Crystal & Space group & Theory & Energy offset between the first and second valence bands [eV] \\
\hline
LiRh(CO3)2 & R-3 & r²SCAN & 0.25 \\
Ga$_2$SnTe$_4$ & Cccm & r2SCAN+rVV10 & 0.00 \\